Simulation summary

## the gas-phase ligand exchange MoO2F2 + Al(N(CH3)2)3 → MoO2(N(CH3)2)F + Al(N(CH3)2)2F
ωB97M-V//ωB97X-D3(BJ) results
remark: not checked against measurements
298 K reaction enthalpy: -84.7 kJ/mol
ΔG of reaction at 100 °C and 1 bar: -93.7 kJ/mol
ΔG of reaction at 200 °C and 1 bar: -96.0 kJ/mol
ΔG of reaction at 300 °C and 1 bar: -98.3 kJ/mol
ΔG of reaction at 400 °C and 1 bar: -100.6 kJ/mol

## diamond-cubic Ge, Ga-As pair (Ga(Ge)–As(Ge)), in its lowest form at each charge
DFT (r2SCAN) results
relaxation volume in charge state 0: 1.3 Å^3
rate of change of formation energy with (001) in-plane biaxial tensile strain at charge 0: -8 meV/%
dE_f/dε for uniaxial stress ∥ [110] (ε > 0 in tension, q = 0, min. over orientations): -5 meV/%
dE_f/dε for uniaxial stress ∥ [110] (ε > 0 in tension, q = 0, max. over orientations): -3 meV/%

## amorphous GaZnO_x (Ga/Zn = 1/2), Zn atom (bonded to 4 O; 2.76 Å from the defect) at an O vacancy (charge +2; the missing O was bonded to 1 Ga and 3 Zn; nearest metals Zn at 2.5 Å, Zn at 2.7 Å, Zn at 2.8 Å, Zn at 2.9 Å and Ga at 3.0 Å)
LAK on r2SCAN geometries results
remark: such values missed their lab check; a learned potential made the glass; includes a lasting rearrangement of the glass
C_Q(⁶⁷Zn): 36.8 MHz

## interstitial O at the (114)[1-10] symmetric tilt grain boundary in C11b WSi2, one solute atom per 0.82 nm²
DFT (r2SCAN) results
remark: not checked against measurements
Rice-Wang strengthening energy per solute atom (positive = strengthening, negative = embrittling), solute left at its as-cleaved site: -2.09 eV
ΔW_sep per unit area, no solute redistribution after cleavage: -0.41 J m-2
free-surface segregation energy from an interstitial site in bulk WSi2 (negative if bound), solute left where the cleavage finds it: -4.96 eV

## 4-layer stack of MoSi2N4 in AbBcBbA BcCaCcB CaAbAaC BcCaCcB stacking, sites lettered from the bottom, anions in capitals
HSE06 on r2SCAN+rVV10 geometries results
remark: not checked against measurements
ΔV (electrostatic potential averaged over atomic sites, layer 2 − layer 1, counted from the bottom): 128.8 mV
ΔV (electrostatic potential averaged over atomic sites, layer 3 − layer 2, counted from the bottom): 125.0 mV
ΔV (electrostatic potential averaged over atomic sites, layer 4 − layer 3, counted from the bottom): -125.6 mV

## reaction IrF* → Ir* + F* on Al/Ir-terminated IrAl(110) precovered with 15.6 Al per nm², 1.02 nm² cell
rev-vdW-DF2 results
remark: this method missed its lab check on clean surfaces' barriers; the surface itself rearranges; no saddle, as the path falls straight to the products
proposed-path peak energy vs. separately adsorbed products: 0.98 eV

## fluorinated m-HfO2(-111), F areal density 18.3 × 10¹⁴ cm⁻², reaction HfBr3* + F* → Hf vacancy + HfFBr3(g) at a top Hf atom (originally bonded to 6 F; already out on the surface, 6.3 Å from its lattice site), in a rebuilt form of the surface, 1.31 nm² cell
rev-vdW-DF2//r2SCAN+rVV10 results
remark: not checked against measurements; the surface has many rebuilt forms, and lower ones may exist; the surface is metastable, as it has a lower form
energy cost of releasing the etch product from the surface into the gas phase: 2.09 eV

## surface reaction Pt(CH3)2(CO)2* + H* ⟶ Pt(CH3)(CO)2* + CH4* on the Pt(111) slab
r2SCAN+rVV10//rev-vdW-DF2 results
remark: the same calculation in rev-vdW-DF2 missed its lab check
transition-state energy relative to the separately adsorbed reactants: 0.89 eV